orthorhombic Ge2LiN3 (space group Cmc2_1, no. 36), electrons in the conduction band by r²SCAN+SOC => Seebeck coefficient at 900 K (doping 1e+18 per cm³) -490 μV/K, Seebeck coefficient at 900 K (doping 1e+19 per cm³) -295 μV/K, Seebeck coefficient at 900 K (doping 1e+20 per cm³) -124 μV/K
CoGa3 (space group P42/mnm), at 300 K by r2SCAN => frequency below which heat is carried in 100 nm grains (50%) 70 cm-1, frequency below which heat is carried in 100 nm grains (90%) 244 cm-1